First-principles data

When the band of the bend of OH bonded to Si (the lower in wavenumber of 2 such; one mode per cell) at the reacting site after the step Ge-O-H* + Hf(NMe2)4 → Ge-O-Hf(NMe2)3* + HNMe2 (earlier: GeCl4 binds at O-H and loses Cl as HCl, then H2O replaces the grafted group's Cl with OH, releasing HCl (three times)) on low-cristobalite SiO$_2$(101) (single-silanol coverage: 4.9 nm⁻²) (cell area 1.6 nm²) is calculated with r2SCAN+rVV10 (remark: such values missed their lab check in r2SCAN+rVV10; the product may have lower forms), the ν̃_harm is 1034 cm^-1 and the harmonic frequency with H replaced by D is 791 cm^-1.